According to r2SCAN ΔSCF, the O atom (of those within 4 Å) whose 1s level changes most at an O vacancy holding one H (charge +1) in amorphous In-Ga-Zn oxide (In:Ga:Zn = 1:1:2) (remark: not checked against measurements; a learned potential made the glass; without the cell's charged background, about 0.2 eV higher per unit of positive charge; some sites include a lasting rearrangement of the glass) has an O 1s core-level shift (CLS) averaged over the 5 sites with 1 In, 1 Ga and 2 Zn as bonded neighbours, referenced to the mean O binding energy in the defect-free film of 0.37 eV.

At the r2SCAN+rVV10 level, an F atom (bonded to In of the surface) of the adsorbed product of the step WF6 → WF5* + F* on bare InAs(110) (coverage 0.64 per nm²) (remark: the product may have lower forms) shows an interatomic distance of the F-In bond (adsorbate to substrate) of 1.98 Å and a height above the topmost non-hydrogen atom of the adsorbate-free surface of 1.2 Å.

According to RPBE//rev-vdW-DF2, bond scission in adsorbed SiCl2CH3 yielding SiClCH3* + Cl* on the Ni/Si termination of NiSi(010) (Miller indices for b < a < c) has a forward activation barrier from the adsorbed reactant of 0.39 eV.

At the r2SCAN+rVV10 level, the reaction Si-O + HCl → Si-Cl + H-O of one molecule with one Si-O bond in Hf2Si2O5N2 (amorphous) (scission of one 1.61 Å bond chosen for its low-lying transition state, with 3 O and 1 N around the attacked silicon and 2 Si subtending 176° at the leaving oxygen) (remark: a learned potential made the glass) shows a ZPE correction to the energy of the reactant complex (relative to the isolated molecule and pristine glass) of 0.07 eV.

According to HSE06 + one-dimensional multiphonon theory, Cl on S's site in 2H-WS2 (P63/mmc) (net spin 0 μB at charge +1 and 1 μB at charge 0) (remark: from an extrapolated curve; such values missed their lab check badly, and real capture can be far faster) has an electron-capture cross section of the +1 charge state at 300 K, direct multiphonon process of 2.2e-14 cm², an electron-capture cross section of the +1 charge state at 150 K, direct multiphonon process of 1.7e-14 cm², an electron-capture cross section of the +1 charge state at 450 K, direct multiphonon process of 2.8e-14 cm², a nonradiative electron capture coefficient at 300 K, direct multiphonon emission, for a center initially in charge state +1 of 3.7e-07 cm³/s and an activation energy of the electron capture cross-section near 300 K, charge state +1 of 0.02 eV.

According to LAK on r2SCAN geometries, a Zn atom (neighbours O at 1.94, 1.97, 2.01 and 2.17 Å; H at 1.85 Å; nearest metal Zn at 2.91 Å; 1.85 Å from the defect) at an O vacancy with one H 2.6 Å away (charge -1; as H on metal; the missing O was bonded to 1 In, 1 Ga and 2 Zn; the metals nearest to the vacant site are Ga at 1.6 Å, In at 1.7 Å, Zn at 2.2 Å, Zn at 2.3 Å and Zn at 3.6 Å) in amorphous phase of In-Ga-Zn-O with 2:1:1 cation stoichiometry (remark: such values missed their lab check; a learned potential made the glass; metals trap two of the electrons, and in HSE06 such forms are almost never as stable as charge +1) has a ⁶⁷Zn quadrupolar coupling constant C_Q of 20.7 MHz and a quadrupolar asymmetry parameter η_Q of 0.79.

According to HSE06 on r2SCAN geometries, an H atom (neighbours In at 1.84 Å (which has 5 O), In at 1.97 Å (5 O), In at 2.38 Å (5 O); nearest O at 2.35 and 2.51 Å) at an O vacancy with one H 3.6 Å away (charge -1; as H on metal; the missing O was bonded to 3 In; the metals nearest to the vacant site are Ga at 1.7 Å, In at 1.7 Å, In at 2.3 Å, In at 3.1 Å and In at 3.1 Å) in amorphous phase of In-Ga-Zn-O with 3:1:1 cation stoichiometry (remark: such values missed their lab check, which had only other elements; a learned potential made the glass; it may ionize in a larger cell; metals trap two of the electrons, and in HSE06 such forms are almost never as stable as charge +1) has a quadrupolar coupling C_Q(²H) of 0.047 MHz and a quadrupolar asymmetry parameter η_Q of 0.72.

According to PBEsol, NbC (Fm-3m) (under uniaxial tension along [100], all other stress components relaxed) has a true tensile stress at 1% strain of 6.46 GPa, a true tensile stress at 2.5% strain of 14.8 GPa and a true tensile stress at 5% strain of 25.7 GPa.